Computed values

r²SCAN predicts that the (111) surface plane of MnFeCo6 in #38 has a surface energy of 2.63 J m-2.

r²SCAN gives the (10-1) surface plane of Ti5VC3 in #12 a surface energy of 2.67 J m-2.

r²SCAN predicts that the (011) surface plane of Mn3Ru13 in #38 has a surface energy of 2.67 J m-2.

r²SCAN gives the (331) surface plane of Ga8BiAs7 in #216 a surface energy of 0.78 J m-2.